Computed values

At the rev-vdW-DF2 level, solid Ti(C9H15N2)(C5H5)Cl2 (C9H15N2 has SMILES CC(C)c1cc(C(C)C)[n-]n1) (12 formula units per primitive cell of the P21/c molecular crystal) shows an average length of the Ti–Cl bonds of 2.297 Å, an average length of the Ti–N bonds of 2.019 Å, an average length of the Ti–C bonds of 2.366 Å, a shortest C···C contact between neighboring molecules of 3.15 Å, a shortest intermolecular Cl···H distance of 2.68 Å and a shortest intermolecular C···H distance of 2.76 Å.
At the RPBE//r2SCAN+rVV10 level, the reaction GaMe3 → GaMe2* + Me* (dissociative adsorption) on bare wurtzite ZnO(10-10) (1.34 nm² cell) (remark: r2SCAN+rVV10 missed its lab check on barriers; a lower path may exist) shows an activation energy from the adsorbed state of 0.55 eV, a TS energy vs. separated reactants of 0.06 eV and a reverse activation barrier Ea(rev) of 0.52 eV.
At the DFT (r2SCAN) level, the P(Si)-P(Si) complex in low quartz (SiO2) (M_tot = 1 μ_B at q = -1, M_tot = 0 μ_B at q = -2, metastable state at q = -1) (remark: one charge is never the lowest (negative U)) shows a generalized coordinate change ΔQ, charge states -1/-2 of 8.76 amu^½ Å and a largest atomic displacement between the -1 and -2 charge states of 0.92 Å.
According to DFT (r2SCAN), fluorine interstitial (F_i) in a-In-Ga-Zn-O with In:Ga:Zn = 5:1:6 (site where it relaxes to a fluoride ion in the -1 charge state, F coordinated to two Zn (2.07, 2.11 Å) and one In (2.19 Å), Fermi level at the CBM, referenced to ½F2) (remark: a learned potential made the glass; not checked against measurements; one site in one model) has a ΔEf (charge -1) of -3.17 eV.
According to harmonic transition-state theory on r2SCAN+rVV10//rev-vdW-DF2, the reaction Ir(MeCp)(cod)* → Ir(MeCp)* + cod* on Ir(211) (cod: 1,5-cyclooctadiene) (remark: the same calculation in rev-vdW-DF2 missed its lab check on barriers; an adsorbate's ring lies on the surface, and has nearly left its metal; DFT didn't follow the whole path; an earlier saddle may be higher) has a log10 of the forward rate constant in s⁻¹ at 200 °C of 6.3, a log10 of the forward rate constant in s⁻¹ at 300 °C of 7.6 and a log10 of the forward rate constant in s⁻¹ at 400 °C of 8.5.
At the optB88-vdW//rev-vdW-DF2 level, RhO(hfac)* → Rh(hfac)* + O* (hfac = hexafluoroacetylacetonate) on Rh(211) (hfac: hexafluoroacetylacetonate) (remark: the same calculation in rev-vdW-DF2 missed its lab check) shows a reaction barrier measured from the adsorbed reactant of 0.41 eV.
At the LAK on r2SCAN+rVV10 geometries level, 2H-WSe2 (P63/mmc) with S on 2.08% of the Se sites (6.7×10²⁰ cm⁻³) (bulk layered crystal, periodic array of neutral dopants, at the undoped r2SCAN+rVV10 lattice, no spin-orbit coupling) (remark: not checked against measurements) shows an energy shift of the top of the valence band on doping, with the cores of the host atoms lined up of 0.007 eV, a valence-band-edge spectral weight after doping of 100 %, a S-projected weight of the valence-band edge of 0.7 %, a doping-induced conduction band edge shift (aligned at the host cores) of 0.007 eV, an unfolded spectral weight of the conduction band minimum of 100 % and a CBM weight on S of 0.5 %.
At the TASK on r2SCAN geometries level, heavily lead-doped GaN (P63mc, 2.78% of the gallium replaced, 1.2×10²¹ dopant atoms/cm³) (neutral dopants in a periodic supercell, undoped r2SCAN lattice parameters, without SOC) (remark: not checked against measurements) shows a mag. moment/dopant of 1 Bohr magnetons, a magnetic moment of the lead atom of 0.23 Bohr magnetons and a mag. moment on the atoms bonded to Pb of 0.64 Bohr magnetons.
According to hybrid DFT (HSE06), S on O's site next to W on Hf's site in monoclinic HfO2 [P21/c] (charge 0, spin 1, on the O site with 3 Hf at a mean 2.08 Å, about C1 symmetry, nucleus: Hf with 7 O at 2.04 to 2.26 Å, 3.35 Å from the atom with the most spin) (remark: hardly checked against measurements for such a metal; the isotropic part lacks core polarization) has an isotropic hyperfine coupling constant of ¹⁷⁷Hf of 5.61 MHz and a ¹⁷⁷Hf anisotropic hyperfine parameter b (A∥ = a + 2b) of 0.24 MHz.
At the PBEsol on r2SCAN geometries level, vacancy-mediated Rh diffusion in W2C [#162] (on the W sublattice, in a pair with one W vacancy) (remark: the same calculation in r2SCAN missed its lab check) shows a Q at fixed vacancy concentration of 2.65 eV.
According to RPBE on r2SCAN+rVV10 geometries, a shorted capacitor of polar (Pca21) Hf0.5Zr0.5O2 (001) between Mo(110) electrodes (8 cation planes thick, ordered alloy, bcc Mo strained to fit the film, abrupt single-domain model, polarization counted from cubic fluorite, with 1/6 O added for each outermost cation at its top interface, polarized away from the top interface) (remark: not checked against measurements) has an out-of-plane electric field in the film (negative when opposite to the polarization) of 1.2 MV/cm.
At the DFT (r2SCAN) level, Pt at the Cu(111)/TaN(0001) coincidence interface with Ta-terminated WC-type TaN (interfacial solute density of one atom per 0.66 nm², 4:3 surface cells in coincidence at 30°, TaN side strained by -0.6% and -0.6%) (remark: not checked against measurements; an idealized interface, with no sites tried inside the TaN) shows an E_seg at the most favorable segregation site, relative to a substitutional site in bulk Cu (negative if bound) of -0.39 eV.
According to DFT (r2SCAN), Mn at the coincidence-site-lattice interface Ir(111)/bcc Ta(110) (substitution at the Ir site under greatest compression, one solute per 0.77 nm², 6:5 surface-cell ratio, relative rotation 19.5°, Ta under 0.8% and -1.3% strain) (remark: not checked against measurements; an idealized interface, with no sites tried inside the Ta) has a segregation energy relative to a substitutional site in bulk Ir (negative = favorable segregation) of -0.06 eV.
According to B3LYP-D4/C-PCM, the second transition state in the aqueous cleavage of the B-O bond of B(OH)2-OSi(OH)3 (a cluster model of borosilicate glass) by F⁻ (2 further explicit waters, etchant at 1 mol/L, associative path; at this point: B-O breaks) has a B-O bond distance (bond to the leaving group) of 2.407 Å and a magnitude of the unstable-mode frequency of 115 cm^-1.
At the harmonic transition-state theory on optB88-vdW//rev-vdW-DF2 level, the reaction SiHCl3* → SiHCl2* + Cl* on Si-terminated IrSi(011) (axes b < a < c) precovered with 5.1 F per nm² (1.57 nm² cell) (remark: the same calculation in rev-vdW-DF2 missed its lab check on clean surfaces' barriers; the saddle has no imaginary mode on a rigid slab; the saddle is mainly another motion than the bond's breaking) shows a log10 of the forward rate constant in s⁻¹ at 200 °C of 0.0, a log10 of the forward rate constant in s⁻¹ at 300 °C of 2.0, a log10 of the forward rate constant in s⁻¹ at 400 °C of 3.4, a log10 of the reverse reaction rate per site in s⁻¹ at unit coverages and 300 °C of -1.2 and a log10 of the reactive sticking coefficient at 300 °C, neglecting site blocking by the layer of -9.3.
At the r2SCAN on HSE06 geometries level, the Ga(i)-Mg(Ga) complex in monoclinic Ga2O3 (charge +1, spin 1/2, on the Ga site with 6 O at a mean 2.00 Å, about C1 symmetry, nucleus: Ga with 4 O at 1.82 to 2.02 Å and 1 Ga at 2.48 Å, part of the defect, 2.48 Å from the atom with the most spin) (remark: this charge is never the stable one; the isotropic part lacks core polarization; in a test radical the isotropic part was over 25% off the all-electron value) shows an isotropic hyperfine parameter a(⁶⁹Ga) of 736 MHz and a ⁶⁹Ga anisotropic hyperfine parameter b (A∥ = a + 2b) of 43.6 MHz.
At the r2SCAN on r2SCAN+rVV10 geometries level, a C atom (bonded to 3 C, and to Ru of the surface) of intact adsorbed Pt(MeCp)Me3 on bare (110) face of RuAl (surface coverage 1.00 nm⁻²) (remark: partly dissociated, with a bond stretched by over 18%; at best metastable, as a reacted form is lower) shows an initial-state Bader charge of C (no core hole) of -0.12 e.
At the HISS level, substitutional Cl at the O site in a-InGaZnO with In:Ga:Zn = 4:2:3 (at an O site with original In–O bond lengths of 2.07, 2.10 and 2.17 Å) (remark: a learned potential made the glass; not checked against measurements; one site in one model) shows a Fermi level, counted upwards from the conduction band minimum, at which the ion takes two electrons and parts into a neutral O vacancy and a distant ion (charge +1) of 0.41 eV.
According to binary-encounter-Bethe (BEB) theory on G0W0 levels//ωB97X-D3(BJ), gaseous SnCl2Br2 (name: dibromodichlorotin) (remark: this method missed its lab check) has a σ_max (total electron-impact ionization) of 18.2 Å².
According to detailed balance with unit sticking on r2SCAN+rVV10//rev-vdW-DF2, Cu(P(CH3)3)(acac) adsorbed on Al/Cu-terminated η2-CuAl(001) (axes b < c < a) (acac: acetylacetonate) (remark: the same calculation in rev-vdW-DF2 missed its lab check on binding energies) has a desorption rate constant at 200 °C, log10(k/s⁻¹) of -19.1, a desorption rate constant at 300 °C, log10(k/s⁻¹) of -12.6 and a desorption rate constant at 400 °C, log10(k/s⁻¹) of -8.0.
At the LAK ΔSCF on r2SCAN geometries level, an N atom (bonded to 1 N at 1.34 Å and 3 Ti at 2.03 to 2.08 Å; 2.5 Å from the defect's centre; 0.4 Å into the electrode from the electrode's outer plane) at interstitial F (2.4 Å into the electrode from the electrode's outer plane) in a stack of (010)-oriented monoclinic ZrO2 between two (001)-oriented TiN electrodes with O added at an areal density of 5.5 nm⁻² (remark: atoms' shifts narrowly missed their lab check; one small model of the interface; includes a wider rearrangement of the stack; atoms move off their sites) shows a ΔBE (N 1s, same atom, with defect minus without) of 0.77 eV.
According to DFT (r2SCAN), the S(As)-Ga(As) complex in cubic GaAs (charge state -1, Cs symmetry) has an average S–Ga bond length (3 bonds of the defect S, 64-site supercell, single k-point) of 2.459 Å and a total spin moment m_spin of 0 Bohr magnetons.
At the hybrid DFT (HSE06) level, Co(Al) in sapphire (Al2O3) (μ_tot(q = -1) = 3 μB, μ_tot(q = -2) = 2 μB) (remark: such barriers missed their lab check, and real ones can be far lower) shows a classical barrier for electron capture at charge state -1 (configuration-coordinate diagram) of 0.02 eV and a Marcus barrier for conduction-band electron capture by the -1 charge state of 0.01 eV.
According to rev-vdW-DF2//r2SCAN+rVV10, the etch step (*Ge)2(*GeH)GeH + N2O(g) → (*Ge)2GeH-O-*GeH + N2(g) (N2O inserting O into the Ge-Ge dimer bond) on dimerized Ge(100)-(2×1) with one terminal Ge-H bond per dimer atom (periodic slab with a lateral area of 1.28 nm²) (remark: not checked against measurements) has an E_ads = E(surface + reactant) − E(surface) − E(reactant) of -0.14 eV, a relative energy of the separated products (separated reactants = 0) of -2.65 eV, an energy of the adsorbed products relative to the separated reactants of -2.75 eV and an energy required to desorb the volatile reaction product of 0.10 eV.